crystal & case & functional & remark & result \\
\hline
free pair of neutral chlorine and chromium atoms & different orbitals for different spins, lowest state found & scalar-relativistic LDA & unlike r2SCAN's & net unpaired electron count at an internuclear distance of 0.8 Å 1; net unpaired electron count at an internuclear distance of 0.9 Å 1; net unpaired electron count at an internuclear distance of 1.2 Å 3; net unpaired electron count at an internuclear distance of 1.3 Å 3 \\
free pair of neutral chlorine and scandium atoms & different orbitals for different spins, lowest state found & scalar-relativistic r²SCAN & spin-contaminated, so the true ground state's may differ & net unpaired electron count at an internuclear distance of 0.15 Å 0.00; net unpaired electron count at an internuclear distance of 0.2 Å 0.00; net unpaired electron count at an internuclear distance of 0.7 Å 0.00; net unpaired electron count at an internuclear distance of 1.1 Å 2 \\